First-principles data

formula  space group  case  theory  remark  result
gaseous MoF2Cl  -  name: chlorodifluoromolybdenum  binary-encounter-Bethe (BEB) theory on Hartree-Fock orbitals with an ωB97M-V threshold  not checked against measurements  total electron-impact ionization cross section Q_ion(10 eV) 0.0126 Å²; total electron-impact ionization cross section Q_ion(12 eV) 0.113 Å²
amorphous InGaZnO4 with 6.9 OH groups per square nanometer  -  reaction O-HfCl3* + H2O → O-HfCl2(OH)* + HCl (co-reactant's ligand exchange; following O-H* + HfCl4 → O-HfCl3* + HCl; the grafted Hf is bonded to one O and one OH of the surface), A = 1.16 nm² per surface cell  transition-state theory on r²SCAN+rVV10  this method missed its lab check on barriers; a higher saddle may lie on the way; one patch of a glass that a learned potential made; other bonds change too; the products lie above the transition state; the reference surface relaxed to a lower form; the saddle may be that of another motion  log10(rate/s⁻¹) per free site from the gas at 1 Torr, 300 °C 2.5; log10(rate/s⁻¹) per free site from the gas at 1 Torr, 400 °C 2.7; log10 of the rate constant in s⁻¹ from the adsorbed state at 100 °C -2.6; log10 of the rate constant in s⁻¹ from the adsorbed state at 200 °C 0.9; log10 of the rate constant in s⁻¹ from the adsorbed state at 300 °C 3.2; log10 of the rate constant in s⁻¹ from the adsorbed state at 400 °C 4.8
MgO  Fm-3m  Na on Mg's site, net spin 1 μB at charge 0 and 0 μB at charge -1  DD-r²SCAN  such values missed their lab check  Eem for electron capture at q = 0 (vertical, if radiative) 5.80 eV; vertical absorption energy for exciting a valence band electron to the defect at charge 0 2.82 eV
wurtzite GaN  -  defect pair of N-site P and a F interstitial defect (P_N–F_i), C1-symmetric defect with net charge +3  HSE06 at r²SCAN's lattice  the structure may be metastable in r2SCAN  length of the shortest P–N bond at the defect center 1.708 Å; length of the shortest F–Ga bond at the defect center 1.923 Å
amorphous ZrO2 on amorphous Al2O3  -  Zr atom (bonded to 1 H at 2.01 Å and 7 O at 2.08 to 2.48 Å; bonded to the added H; 4.9 Å into the amorphous ZrO2 from the interface) at interstitial H (charge -1; 5.2 Å into the amorphous ZrO2 from the interface) in a stack  hybrid DFT (HSE06)  one small model of the interface; includes a wider rearrangement of the stack  IAO partial charge on Zr in the ground state 1.45 e
reaction Ni(tmeda)(C2H5)Cl* → Ni(tmeda)Cl* + C2H5* on Al-terminated NiAl(100)  -  tmeda: tetramethylethylenediamine  optB88-vdW//rev-vdW-DF2  the same calculation in rev-vdW-DF2 missed its lab check; a bond is so stretched that an adsorbate may be little more than its pieces; a pose with a barely broken bond is lower; no saddle, as the path falls straight to the products  energy barrier of the proposed pathway from the adsorbed reactant 0.03 eV
wurtzite AlN  P63mc, hexagonal  defect pair of Al-site Sc and Al-site Ti (ScAl–TiAl), charge -1, spin 1, about Cs symmetry, nucleus: Sc with 4 N at 2.05 to 2.09 Å, part of the defect, 2.85 Å from the atom with the most spin  DD-PBE0 on HSE06 geometries  transition-metal guests' couplings missed their lab check; the orbital term is left out, and may be large  a_iso(⁴⁵Sc) -7.16 MHz; (A∥ − a_iso)/2 for the ⁴⁵Sc nucleus 4.50 MHz
a-SiO2 slab with a surface OH concentration of 4.1 per nm²  -  reaction O-H* + O-Mg(EtCp)* → (O)2Mg* + EtCpH (later ligand exchange; following O-H* + Mg(EtCp)2 → O-Mg(EtCp)* + EtCpH; the grafted Mg is bonded to one O and one OH of the surface), in-plane supercell area of 1.45 nm²  r²SCAN+rVV10  this method missed its lab check on barriers; one patch of a glass that a learned potential made  forward activation energy Ea (from the initial state) 0.59 eV; reverse energy barrier from the product state before desorption 0.47 eV; maximum rise in energy from any state to a later one on the full reaction and desorption profile 2.18 eV
SiMe3Cl adsorbed on bare diamond(100), with symmetric dimers (2×1)  -  not dissociated, surface concentration 0.99E14 cm-2  ωB97M-V//r²SCAN+rVV10  the same calculation in r2SCAN+rVV10 missed its lab check; at best metastable, as a reacted form is lower in r2SCAN+rVV10  adsorption energy, negative when adsorption is favourable -0.56 eV
2-atom Nb cluster adsorbed on H-passivated Si(100)-2×1, one H bonded to every dimer atom  -  most stable structure found, including reactions with the surface  r²SCAN+rVV10  this method missed its lab check; an atom lies within the surface; the lowest form lies wholly beneath the top layer; it reacts with the surface, and a lower structure may well be missing  energy gain per atom on clustering of isolated adatoms (positive if clustering is favourable) 0.62 eV; energy per metal atom referenced to the bulk phase of the metal 2.06 eV; average binding energy per atom of the supported cluster, free-atom reference (positive = bound) 4.70 eV
amorphous Al2O3 on amorphous In3GaZn2O8  -  O atom (bonded to 1 H at 0.99 Å, 1 Al at 1.75 Å and 1 In at 2.17 Å; bonded to the added H; 0.7 Å into the amorphous In3GaZn2O8 from the interface) at an O vacancy with added H (charge +3; 1.2 Å into the amorphous In3GaZn2O8 from the interface) in a stack  PBEsol ΔSCF on HSE06 geometries  atoms' shifts narrowly missed their lab check; one small model of the interface; includes a wider rearrangement of the stack; atoms move off their sites; the passivant doesn't stay bonded at the defect  O 1s core-level shift relative to the same atom in the defect-free structure 2.38 eV; ΔEB^initial(O 1s) vs. the same atom without the defect 1.77 eV; ΔEB^final(O 1s), screening term only, vs. the same atom without the defect 0.61 eV
intermediate of the gas-phase addition Ta((CH3)3CN)(N(CH3)2)3 + BCl3 → Ta(BCl2NC(CH3)3)(N(CH3)2)3Cl  -  on the singlet surface, new bonds made with the old ones still present  PW6B95-D3(BJ)//ωB97X-D3(BJ)  not checked against measurements  298 K enthalpy referenced to the isolated reactants -151.4 kJ/mol
P at the Σ13 (320)[001] symmetric tilt grain boundary in fcc Cu  -  substituting for Cu, 4.34 solute atoms per nm²  PBEsol + Landauer transport  the same calculation in r2SCAN missed its lab check on pure metals' clean boundaries; the solute changed the boundary's structure; may not be converged  additional specific resistance due to the solute 0.395 fΩ m²; resistance–area product (RA) 0.511 fΩ m²; average electron reflection coefficient 37.4 %; Landauer conductance per unit area 0.7316 ×10¹⁵ S/m²
4H-SiC(0001) with an adlayer of H  -  reaction Cl(g) + H* → HCl(g) (abstraction by a radical) at a surface Si atom, in-plane supercell area of 0.98 nm²  HSE06-D3(BJ)//r²SCAN+rVV10  its k-points omit Γ, so the gap may be too wide  calculated gap between the highest occupied and lowest unoccupied levels of the unreacted thin slab (surface states included) 3.75 eV; slab HOMO energy vs. vacuum before reaction -6.55 eV; pre-reaction slab LUMO (vs. vacuum) -2.79 eV; calculated gap between the highest occupied and lowest unoccupied levels of the reacted thin slab (surface states included, any gaseous product removed) 2.21 eV; post-reaction HOMO level of the slab relative to E_vac (any gaseous by-product removed) -5.59 eV; lowest unoccupied orbital energy of the slab on the vacuum scale after the step, once any gaseous product has left -3.38 eV
p(2×2)-O/Ir(111) (0.25 ML, fcc hollow)  -  C atom (bonded to 2 H, N and C; C-N 1.47 Å, C-C 1.52 Å) of intact adsorbed SiH3(NEt2), adsorbed at an areal density of 0.98/nm²  r²SCAN+rVV10  at best metastable, as a reacted form is lower  r(C-H) 1.09 Å; vertical distance above the highest heavy atom of the adsorbate-free surface 3.3 Å
H2 adsorbed on Mo(110) precovered with 1.7 PhMe per nm²  -  1.75 nm² cell  rev-vdW-DF2  this method missed its lab check on clean surfaces; it may split as it lands; the search may have missed a lower arrangement of the layer; the clean surface's cell may differ in width  change in E_ads with respect to the pristine surface (positive = less strongly bound) 0.06 eV
rutile modification of TiO2  -  coherent (101) epitaxy on SnO2, film symmetry P1, in the basis of the undistorted rutile cell  r²SCAN+rVV10  not checked against measurements; functionals disagree on how polar it is; the cell is polar, so this may be a frozen ferroelectric's response; undoped rutile TiO2 comes out much too soft  formal-charge ionic polarization 1.2 μC/cm²
alpha-MoTe2  -  Mo-site Ga (GaMo), growth conditions chosen to minimise the dopant's formation energy, chemical potentials of -0.88 eV (Ga) and -0.82 eV (Mo) referenced to the elements  r²SCAN+rVV10 with HSE06 band edges  not checked against measurements  E_form at the VBM (q = 0) 2.85 eV; E_form at the VBM (q = -1) 3.48 eV; E_form at the VBM (q = -2) 4.45 eV; E_form at the VBM (q = -3) 5.82 eV; defect formation energy at mid-gap 2.85 eV
C_O + H near the a-Al2O3/bixbyite-In2O3(001) interface  -  a-Al2O3 side of interface 1, d = 0.4 Å  HISS  one site in one model; includes a wider rearrangement of the stack; the defect moves or rebonds away from this site; not checked against measurements  binding energy Eb referenced to an isolated H atom, positive for a bound state, with the defect charge unchanged at +4 1.86 eV
amorphous indium gallium zinc oxide with an atomic ratio of In:Ga:Zn = 2:3:1  -  O atom (neighbours Ga at 1.80 Å (which has 5 O), In at 2.03 Å (6 O), In at 2.11 Å (6 O); 3.92 Å from the defect) at an O vacancy (charge 0; the missing O was bonded to 1 In, 1 Ga and 2 Zn; nearest metals Ga at 1.3 Å, Zn at 1.8 Å, Zn at 1.9 Å, In at 2.4 Å and In at 3.3 Å)  LAK on r²SCAN geometries  such values missed their lab check; a learned potential made the glass; the sign means little, as η is near 1  ¹⁷O NMR quadrupolar coupling parameter C_Q 3.35 MHz; electric-field-gradient (EFG) asymmetry η 0.90
gas-phase dissociative electron attachment e⁻ + InCl2(hmds) → InCl(hmds)⁻ + Cl  -  hmds: bis(trimethylsilyl)amido  B2GP-PLYP-D3(BJ)//ωB97X-D3(BJ)  not checked against measurements  thermodynamic energy threshold E_thr at 0 K 0.85 eV
otherwise bare NiSi(010) slab (Pnma, with b the smallest lattice parameter) carrying 10.6 S adatoms per nm²  -  removal of one surface atom as Ni(g), surface area of 1.13 nm² per cell  RPBE//r²SCAN+rVV10  not checked against measurements; a rebuilt layer, which a real surface needn't reach; an upper bound; the starting surface has a lower form  energy of removal at the most favourable site found, using surface ligands where any are needed 4.90 eV
gaseous Si(CH3)2(NH2)2  -  -  ωB97X-D3(BJ)  -  permanent electric dipole moment (μ) 0.10 D
tetragonal (P42/nmc) Hf0.5Zr0.5O2 with Sc on 9.38% of the cation sites and V on 9.38% of the cation sites  -  stress-free, one quasi-random Hf13Zr13Sc3V3O64 cell  r²SCAN+rVV10  not checked against measurements  pseudocubic short-axis length 5.030 Å; length of the middle pseudocubic axis 5.078 Å; maximum pseudocubic lattice parameter 5.195 Å
layered hexagonal (held flat) AlN with Ca on 16.7% of the cation sites and Ti on 16.7% of the cation sites  -  clamped to the wurtzite phase's (0001) plane at 0% biaxial strain, one quasi-random Al32Ca8Ti8N48 cell  r²SCAN+rVV10  -  Al effective coordination number 3.5; mean bond length around Al 1.852 Å; Ca effective coordination number 4.6; mean bond length around Ca 2.191 Å; Ti effective coordination number 3.8; mean bond length around Ti 1.909 Å
Zr(OH)3–OZr(OH)3 + H2O (aqueous Zr–O cleavage, ZrO2 cluster model)  -  1 extra explicit H2O, pure water with no added etchant, hydrolytic mechanism  ωB97M-V/C-PCM//B3LYP-D4  this method missed its lab check; the metal has fewer neighbors than in many solids, so may react far more easily than its film; the metal may hold too few waters; ωB97M-V's barriers on metals are below measured ones; forms with a further bridge, which can be much lower, were left out  Gibbs energy of activation at 25 °C taken as the largest increase from the reactants or any preceding minimum 54.6 kJ/mol; log10 k (Eyring, per bond, k in s⁻¹, 25 °C, pure water) 3.2
NO adsorbed at the bare (001) face of monoclinic HfO2  -  not dissociated, surface concentration 0.95E14 cm-2  r²SCAN+rVV10  the surface is metastable, as it has a lower form; a bond of the surface opens  Bader charge on the adsorbate (net, positive for electron loss) -0.64 e; vacuum-level change caused by the adsorbate 0.28 eV; adsorbate spin magnetic moment from Hirshfeld partitioning (absolute value) 0.69 Bohr magnetons
cubic SiC (3C, F-43m) with 6.25% of the silicon atoms replaced by sulfur (3.0×10²¹ cm⁻³)  -  periodically repeated neutral impurity with 3m point symmetry, at the pure host's r2SCAN lattice constants, SOC not included  TASK on r²SCAN geometries  not checked against measurements; another form is close in energy, and other methods may prefer it  energy of the lowest VBM-derived level in the doped crystal relative to the undoped VBM -0.141 eV; spectral weight in the lowest-energy level arising from valence band edge splitting 62 %; energy shift upon doping of the second-lowest component of the split valence band maximum 0.076 eV; spectral weight carried by the second-lowest component of the split valence band maximum 20 %; shift on doping of the third-lowest level of the split valence band edge 0.861 eV; weight of the third-lowest level split from the VBM 9 %
hydroxylated rutile SnO2(110) with terminal OH groups at 4.7 per nm² and bridging OH groups at 4.7 per nm²  -  C atom (in CH3Ga; bonded to 3 H and Ga) of the adsorbed product of the step O-H* + O-GaMe2* → (O)2GaMe* + CH4 (earlier: GaMe3 binds at O-H and loses Me as CH4), adsorbed at an areal density of 0.78/nm²  r²SCAN+rVV10  the product may have lower forms  r(C-H) 1.09 Å; r(C-Ga) 1.94 Å; vertical distance above the highest heavy atom of the adsorbate-free surface 2.1 Å
N on O's site with added H near the interface of amorphous SiO2 on amorphous InGaZnO4 (model 2)  -  3.5 Å into the amorphous InGaZnO4 from interface 2  HISS  one site in one model; includes a wider rearrangement of the stack; not checked against measurements  ΔE of the passivation reaction with H2 molecules as reference, EF = midgap of a-InGaZnO4 (ΔE < 0 exothermic) -1.88 eV
Si–Si oxidation by HO2⁻(aq) in silicon modeled as the Si(SiH3)F2-SiH3 cluster  -  stepwise oxidative pathway, 1 M etchant, 4 added explicit waters  ωB97M-V/SMD//B3LYP-D4  this method missed its lab check; no saddle was found, so a constrained structure stands in for it  electronic energy of the first transition state (Si-O bond formation) relative to the separated reactants -29.1 kJ/mol
hydroxyl-covered monoclinic ZrO2(-111) with a bridging OH density of 4.5 × 10¹⁴ cm⁻²  -  surface O atom (bonded to H and Zr, and to Zr of the adsorbate; 0.3 Å above the adsorbate-free surface's top heavy atom) beside intact adsorbed Zr(NEtMe)4, adsorbed at an areal density of 0.75/nm²  HSE06 ΔSCF on r²SCAN+rVV10 geometries  its lab check passed, but had no case like this; a bond of the surface opens  O 1s BE (vs. E_vac of the adsorbate-free surface, one-point calibration to experiment) 536.30 eV; binding energy offset of the oxygen 1s photoemission peak from the substrate's own peak 1.66 eV